Simulation summary

## a-O0.6667Ge0.3333, N incorporated on the O site (NO)
HSE06 results
remark: this method missed its lab check; a learned potential made the glass
standard deviation of the site distribution of vertical levels for the 0 to -1 transition, referenced to the valence band top: 0.17 eV
standard deviation of the site distribution of vertical levels for the -1 to 0 transition, referenced to the valence band top: 0.54 eV

## a-O0.6667Hf0.3333, Sc incorporated on the Hf site (ScHf)
HSE06 results
remark: this method missed its lab check; a learned potential made the glass
standard deviation of the site distribution of vertical levels for the 0 to -1 transition, referenced to the valence band top: 0.34 eV